DFT results

Compound, Case, Method, Remark, Initial-state contribution to the O 1s binding energy shift from the average over O atoms in the defect-free film [eV], "ΔEB(O 1s, initial state) with respect to the same site in the defect-free cell [eV]"
a-Ga-Zn-O (cation ratio Ga:Zn = 1:2), "O atom (bonded to 2 Ga and 1 Zn; 3.32 Å from the defect) at an O vacancy holding two H (charge +2; as one H on metal and a hydroxyl; the missing O was bonded to 4 Zn; nearest metals Zn at 1.8 Å, Zn at 1.9 Å, Zn at 2.1 Å, Zn at 2.4 Å and Zn at 3.4 Å)", r2SCAN, "not checked against measurements; a learned potential made the glass; without the cell's charged background, about 0.2 eV higher per unit of positive charge; with the core hole its sign may differ", -0.10, 0.05
amorphous In-Ga oxide (In:Ga = 1:1), "O atom (bonded to 2 In and 2 Ga; 3.39 Å from the defect) at an O vacancy (charge +2; the missing O was bonded to 3 In and 1 Ga; nearest metals In at 2.4 Å, In at 2.5 Å, Ga at 2.7 Å, In at 2.7 Å and Ga at 3.2 Å)", r2SCAN, "not checked against measurements; a learned potential made the glass; the structure isn't a minimum in HSE06; without the cell's charged background, about 0.2 eV higher per unit of positive charge; with the core hole its sign may differ", 0.35, 0.17
amorphous Ga-Zn oxide (Ga:Zn = 2:1), "O atom (bonded to 3 Ga; 2.44 Å from the defect) at an O vacancy (charge 0; the missing O was bonded to 2 Ga and 1 Zn; nearest metals Ga at 1.4 Å, Zn at 1.7 Å, Ga at 1.8 Å, Zn at 3.3 Å and Ga at 3.5 Å)", r2SCAN, not checked against measurements; a learned potential made the glass; with the core hole its sign may differ, 0.01, 0.01
"amorphous mixed oxide of indium, gallium and zinc in the atomic proportions 2:3:1", "O atom (neighbours Ga at 1.80 Å (which has 4 O), In at 2.09 Å (5 O), In at 2.15 Å (5 O); 3.24 Å from the defect) at an O vacancy (charge +2; the missing O was bonded to 2 Ga and 1 Zn; nearest metals Ga at 1.7 Å, Ga at 2.3 Å, Zn at 2.5 Å, Ga at 3.4 Å and Zn at 3.7 Å)", r2SCAN, "not checked against measurements; a learned potential made the glass; includes a lasting rearrangement of the glass; without the cell's charged background, about 0.2 eV higher per unit of positive charge; with the core hole its sign may differ", 0.12, -0.64